Calculated properties

PdPtSe4 (space group P21/c) by LDA+SOC (remark: doubtful: it includes the strain energy of another functional's geometry) => energy relative to the composition-weighted average of PdSe<sub>2</sub> and PtSe<sub>2</sub> in their Pbca forms -2.360 meV atom⁻¹